Q: What does PET-OMat-S+D3(BJ) (machine-learned potential) give for tetragonal KRbBrI [P4/mmm, No. 123] (-0.8% biaxial strain in the (110) plane)?
A: The energy relative to the unstrained cell is 0.606 meV/atom and the mean in-plane stress, positive in tension is -0.298 GPa.

Task: estimate the PET-OMat-S (machine-learned potential) result for monoclinic Ca$_4$Sr$_2$SeTe$_5$ [C2/m, No. 12] (-2% uniaxial strain along [010]).
Answer: energy relative to the unstrained cell 2.181 meV/atom and uniaxial stress, positive in tension -1.057 GPa